DFT results

* bare AlN(10-10), Si atom (in C4H12NSi; bonded to 2 C and N, and to N of the surface) of reacted SiMe3(NMe2) (split into C4H12NSi (on Al and N) and CH3 (on Al)), coverage 1.08 per nm²: PBEsol ΔSCF on r2SCAN+rVV10 geometries (remark: its lab check passed, but had no case like this; other products may be lower) core-level Si 2p3/2 binding energy (from the vacuum level of the adsorbate-free surface, calibrated to one measured line) 106.25 eV
* amorphous hydrogenated silicon carbide (a-SiC:H) containing 42 at.% hydrogen (Si40C44H60 model), reaction Si-CH3 + HCl → Si-Cl + CH4 of one molecule with one Si-CH3 bond, at one 1.89 Å bond picked as typical, with the attacked Si bonded to 3 C and 1 Si, and the leaving C to 3 H and 1 Si at angles of 107°, 107° and 119° to the bond: r2SCAN+rVV10 (remark: barely checked against measurements; the glass is a bond-switching model; probably about 0.2 eV too low, to judge by coupled cluster on molecules; the highest of 2 saddles) transition-state energy (relative to the free gas and the empty glass) 1.53 eV, activation barrier (from the molecule's lowest state beside the bond) 2.05 eV
* N2H4* + Cl* → NH2NH* + HCl* over Ru(0001) at an Cl precoverage of 6.9 per nm², 1.02 nm² surface supercell: r2SCAN+rVV10//rev-vdW-DF2 (remark: not checked against measurements; an adsorbed state may be short-lived) reaction energy (each species adsorbed separately) 1.27 eV
* free-standing HfO2 slab (parent phase: polar orthorhombic Pca21, orientation: (011), cation layers: 8), slab at -1.5% equibiaxial strain, polar axis along [001], coverage of 1 OH⁻ (positive face) and 1 H⁺ (negative face) per 36 Å²: r2SCAN+rVV10 (remark: not checked against measurements; sensitive to the arrangement of H; the k-mesh can miss a band edge) electron affinity (from the bulk band edge, polarization's positive face) 2.31 eV, electron affinity (from the bulk band edge, polarization's negative face) 1.36 eV
* added oxygen atom in amorphous Ta2N, mean across supercells: r2SCAN on a learned potential's geometries (remark: a learned potential made the glass) mean hop length along the easiest endless path 1.5 Å
* amorphous In-Ga-Zn oxide (In:Ga:Zn = 4:1:1), Ga atom (bonded to 4 O; 3.00 Å from the defect) at interstitial H (charge -1; as H on metal; nearest metals In at 1.8 Å, In at 2.0 Å, In at 2.9 Å, In at 3.0 Å and Ga at 3.0 Å): DFT (r2SCAN) (remark: not checked against measurements; a learned potential made the glass; usually not the lowest form at this charge; without the cell's charged background, about 0.2 eV higher per unit of positive charge; with the core hole its sign may differ) initial-state Ga 1s binding-energy shift (relative to its element's mean in the defect-free film) -0.13 eV, initial-state Ga 1s binding-energy shift (relative to the same atom without the defect) -0.02 eV
* the gas-phase dissociative ionization e⁻ + Nb(OMe)3 → Nb(OMe)2⁺ + OCH3 + 2 e⁻: B2GP-PLYP-D3(BJ)//ωB97X-D3(BJ) (remark: not checked against measurements) thermochemical threshold energy at 0 K 10.87 eV
* reaction Co(CO)(NO)(N2)⁺(g) → Co(CO)(NO)(g) + N2⁺(g): ωB97M-V//ωB97X-D3(BJ) (remark: not checked against measurements; spin-contaminated) dissociation energy at 0 K 9.43 eV
* first transition state in the aqueous cleavage of the B-N bond of B(OH)2-NHBH2 (a cluster model of boron nitride) by acid hydrolysis with H3O⁺, 3 further explicit waters, etchant at 1 mol/L, associative path; at this point: B-O forms: B3LYP-D4/C-PCM B-N distance (bond to the leaving group) 1.477 Å, magnitude of the imaginary frequency 211 cm-1, B-O distance (forming bond) 1.939 Å, angle between the forming bond and the bond to the leaving group 99 degrees
* the aqueous cleavage of the Si-C bond of Si(OH)3-CH2NH2 (a cluster model of a low-k film, as made or after a plasma) by water, 3 further explicit waters, in pure water, associative path: DLPNO-CCSD(T)/CBS//B3LYP-D4 plus ωB97M-V/SMD solvation (remark: this method missed its lab check; the change with temperature is unreliable) log10 of the Eyring rate per bond in s⁻¹ (80 °C, in pure water) -4.0, log10 of the Eyring rate per bond in s⁻¹ (160 °C, in pure water) -2.5
* methylated a-SiO2 (SiOCH model) with 2.8 Si-CH3 and 1.4 OH per nm², reaction OH* + AcOH → OAc* + H2O (AcOH = acetic acid), 1.45 nm² surface unit cell, gas-phase pressure of 10 Pa: transition-state theory on HSE06-D3(BJ)//r2SCAN+rVV10 (remark: r2SCAN+rVV10 missed its lab check on sticking probabilities; a lower, reacted state exists; one patch of a glass that a learned potential made; the slab may have a lower form) Arrhenius activation energy of the reaction from the adsorbed state (250 °C) 0.82 eV, log10 of the rate constant of the reaction from the adsorbed state in s⁻¹ (250 °C) 3.8, log10 of the reverse rate constant in s⁻¹ (250 °C) 7.8, log10 of the reaction probability per collision (250 °C) -6.1
* Si(111) terminated with one H per outermost Si atom, etch step (*Si)2SiCl2 + Cl2(g) → (*Si)SiCl3 + *SiCl (Cl2 breaking the Si-Si back bond; once the site has reacted with 1 HCl), surface unit cell of 1.15 nm²: ωB97M-V//r2SCAN+rVV10 (remark: not checked against measurements) adsorption energy before reaction (negative if bound) -0.20 eV, reaction energy (from the separated reactants to the product, at the best site found) -2.15 eV
* Sn-doped GaAs (F-43m, 8.1×10²⁰ cm⁻³, 3.7% of Ga sites substituted), periodic neutral impurities, r2SCAN lattice of the undoped host, spin-orbit coupling neglected: TASK on r2SCAN geometries (remark: not checked against measurements) shift of the valence band edge on doping (aligned at the host's cores) -0.037 eV, spectral weight kept by the valence band edge 100 %, share of the valence band edge on Sn 1.1 %, shift of the conduction band edge on doping (aligned at the host's cores) -0.130 eV, spectral weight kept by the conduction band edge 80 %, share of the conduction band edge on Sn 9.6 %
* aqueous cleavage of the Ge-N bond of Ge(OH)3-NHGeH3 (a cluster model of germanium oxynitride) by HCl, extra explicit H2O: 3, etchant: 1 mol/L, preassociated, mechanism: associative: ωB97M-V/C-PCM//B3LYP-D4 (remark: this method missed its lab check) Gibbs energy barrier at 25 °C (largest rise from the reactants or any minimum reached first) 43.0 kJ/mol, log10 of the Eyring rate per bond in s⁻¹ (25 °C, 1 mol/L of preassociated etchant) 5.3
* AlH3(N(CH3)3) adsorbed on the Ir (111) facet: rev-vdW-DF2 (remark: this method missed its lab check on binding energies) harmonic free energy of adsorption at 10 Pa (200 °C) -3.14 eV, harmonic free energy of adsorption at 10 Pa (300 °C) -2.87 eV, harmonic free energy of adsorption at 10 Pa (400 °C) -2.61 eV
* CH2CH* → CH2* + CH* on Al-terminated Al3Ta(110): harmonic transition-state theory on r2SCAN+rVV10//rev-vdW-DF2 (remark: the same calculation in rev-vdW-DF2 missed its lab check on barriers) log10 of the forward rate constant in s⁻¹ (200 °C) 0.6, log10 of the forward rate constant in s⁻¹ (300 °C) 2.7, log10 of the forward rate constant in s⁻¹ (400 °C) 4.2, log10 of the backward rate constant in s⁻¹ (300 °C, per site at unit coverages) 3.6
* hydroxylated m-ZrO2(-111) slab carrying 4.5 bridging OH per nm², reaction O-H* + HfCl4 → O-HfCl3* + HCl at a full inhibitor layer of acetylacetone (enol) (bound by Hacac + OH* → C5H7O2* + H2O; 3.0 per nm²), 1.33 nm² surface unit cell: rev-vdW-DF2//r2SCAN+rVV10 (remark: not checked against measurements) reaction energy (from the separated reactants to the separated products) -0.61 eV
* (110) face of tungsten with one iodine atom incorporated substitutionally in its first atomic layer, I moves off-site on relaxation: BEEF-vdW on rescaled rev-vdW-DF2 geometries (remark: the same calculation in rev-vdW-DF2 missed its lab check on pure metals) substitution energy (I taken from gaseous HI minus ½ H2, W returned to solid W) -1.06 eV, segregation energy (from the like site 4.4 Å deep, negative if this site is favored) -6.06 eV
* titanium mononitride in Fm-3m, (5 -1 1) free surface, unreconstructed stepped surface with (100) terraces, edge termination ranked second in stability by PBEsol at midpoint chemical potentials, minimum coordination number 3 (on Ti), N-deficient by 0.5 atoms per period vs. bulk and terraces: DFT (PBEsol) (remark: not checked against measurements) surface energy (chemical potentials midway between the pure elements' limits) 2.42 J/m²
* amorphous In-Ga-Zn oxide (In:Ga:Zn = 1:3:2), O atom (bonded to 2 Ga and 1 Zn; to 3 Ga and 1 Zn without the defect; 3.34 Å from the defect) at interstitial H (charge -1; as a hydroxyl; nearest metals Ga at 2.3 Å, Zn at 2.6 Å, Ga at 2.7 Å, Zn at 2.9 Å and Zn at 3.3 Å): DFT (r2SCAN) (remark: not checked against measurements; a learned potential made the glass; metals trap two of the electrons, and in HSE06 such forms are almost never as stable as charge +1; without the cell's charged background, about 0.2 eV higher per unit of positive charge; with the core hole its sign may differ) initial-state O 1s binding-energy shift (relative to its element's mean in the defect-free film) 0.45 eV, initial-state O 1s binding-energy shift (relative to the same atom without the defect) -0.33 eV
* a-Ga-Zn-O (cation ratio Ga:Zn = 1:1), Zn atom (with a share of the trapped electrons; neighbours O at 2.02, 2.03 and 2.47 Å; nearest metal Zn at 2.41 Å; 2.78 Å from the defect) at interstitial H (charge -1; as a hydroxyl; nearest metals Ga at 2.5 Å, Ga at 2.5 Å, Zn at 2.5 Å, Zn at 2.6 Å and Zn at 2.8 Å): LAK on r2SCAN geometries (remark: such values missed their lab check; a learned potential made the glass; metals trap two of the electrons, and in HSE06 such forms are almost never as stable as charge +1; the sign means little, as η is near 1) quadrupole coupling C_Q of ⁶⁷Zn -33.0 MHz, field-gradient asymmetry η 0.93
* organosilicate glass (SiCOH) with two methyl groups to three Si (modelled as Si27C18O45H54), reaction Si-O + HCl → Si-Cl + H-O of one molecule with one Si-O bond, at one 1.62 Å bond picked as typical, with the attacked Si bonded to 3 O and 1 C, and the leaving O to 2 Si at an angle of 150° to the bond, with the molecule beside it, before it reacts: r2SCAN+rVV10 (remark: the glass is a bond-switching model) Bader charge of the attacked Si 3.15 e, Bader charge of the leaving O -1.64 e, Bader charge of the molecule's Cl -0.41 e, Bader charge of the transferred H 0.38 e
* beta-gallia in C2/m, Te substitutional on O, ground-state configuration in each charge state: DD-r2SCAN (remark: not checked against measurements) relaxation volume (charge 0) 23.2 Å³, slope of the formation energy with tensile biaxial strain in the (001) plane (charge 0) -285 meV/%, slope of the formation energy with tensile strain under uniaxial stress along [100] (charge 0) -56 meV/%
* aqueous-phase Si–Cl bond breaking by F⁻ attack on a Si(SiH3)3–Cl cluster representing silicon after halogen etching, no further explicit waters, etchant at 1 mol/L, direct path with no adduct: PBE0-D3(BJ)/SMD//B3LYP-D4 (remark: this method missed its lab check; no saddle was found, so a constrained structure stands in for it; with so few waters the separated reactants lie too high, so the etchant seems too reactive) Gibbs energy of the transition state relative to the separated reactants (Si-F forms and Si-Cl breaks, 25 °C) 24.0 kJ/mol
* h-boron nitride in P6_3/mmc, Na interstitial: DD-RSH-CAM (remark: a lower state may be missing; this method missed its lab check on levels) zero phonon line (hole capture at charge 0) 6.08 eV, relaxation energy (hole capture at charge 0) 0.92 eV, mean phonon energy (hole capture at charge 0) 104 meV, lower bound on the Huang Rhys factor (hole capture at charge 0) 8.8, classical barrier to nonradiative capture (hole capture at charge 0) 7.25 eV, emission peak if radiative (hole capture at charge 0) 5.16 eV
* VOBr⁺ + O + 2e⁻ channel in electron ionization of gaseous VO2Br: B2GP-PLYP-D3(BJ)//ωB97X-D3(BJ) (remark: not checked against measurements) thermochemical threshold energy at 0 K 14.55 eV
* gaseous CuCp(N2), name: (cyclopentadienyl)(dinitrogen)copper: ωB97X-D3(BJ) Hirshfeld charge on the Cu atom 0.39 e, Hirshfeld charge on the cyclopentadienyl ligand -0.39 e, Hirshfeld charge on the dinitrogen ligand 0.00 e
* a-Si3N4 surface model with 4.3 NH2 sites and 4.3 NH sites per nm², etch step (*N)3Si(NH2) + HF(g) + H2O(g) → (*N)3SiF + H2O(g) + NH3(g) (HF replacing NH2, with H2O as the proton's relay), at the silicon atom originally bound to nitrogen at 1.72, 1.75, 1.77 and 1.77 Å, with the 1.72 Å bond being cleaved, 1.16 nm² slab model: RPBE//r2SCAN+rVV10 (remark: r2SCAN+rVV10 missed its lab check on barriers; a barrierless path may exist; a higher saddle may lie on the way; its edge-sharing tetrahedra may be unusually reactive; one patch of a glass that a learned potential made; one site of one small amorphous model; the saddle covers only a later part of the step; the saddle covers only part of the step; the surface is metastable, as it has a lower form) reverse barrier (from the adsorbed products) 1.64 eV
* bare C54-phase TiSi2(001), reaction C3H9Si* + H2O → C3H10OSi + H* at a full inhibitor layer of (dimethylamino)trimethylsilane (bound by SiMe3(NMe2) → SiC3H9* + C2H6N*; 1.3 per nm²), 1.57 nm² surface unit cell: rev-vdW-DF2//r2SCAN+rVV10 (remark: r2SCAN+rVV10 missed its lab check on layers' densities and losses; the slab has a lower form) reaction energy (from the separated reactants to the separated products) -0.33 eV
* gas-phase reaction HfCl3(OiPr) → HfCl3(OH) + propene: ωB97M-V//PBE0-D3(BJ) (remark: not checked against measurements) reaction enthalpy at 298 K 76.2 kJ/mol, Gibbs energy of reaction at 298 K and 1 bar 26 kJ/mol, Gibbs energy of reaction at 500 K and 1 bar -11 kJ/mol, Gibbs energy of reaction at 700 K and 1 bar -49 kJ/mol
* bare NiAl(110) following hydrogen adsorption, 4.3 × 10¹⁴ cm⁻² H added, surface unit cell of 0.92 nm²: r2SCAN+rVV10 (remark: from a provisional projection) mean H-Ni ICOHP (added H bonded to 1 Al and 2 Ni) -1.34 eV, mean H-Ni bond order ICOBI (added H bonded to 1 Al and 2 Ni) 0.17, mean H-Al ICOHP (added H bonded to 1 Al and 2 Ni) -2.28 eV, mean H-Al bond order ICOBI (added H bonded to 1 Al and 2 Ni) 0.31
* the gas-phase ion-pair formation e⁻ + Rh(iPr-amd)(CO) → Rh(iPr-amd)⁻ + CO⁺ + e⁻, iPr-amd: N,N'-diisopropylacetamidinato: B2GP-PLYP-D3(BJ)//ωB97X-D3(BJ) (remark: not checked against measurements; a ground state's spin is unsure) thermochemical threshold energy at 0 K 16.34 eV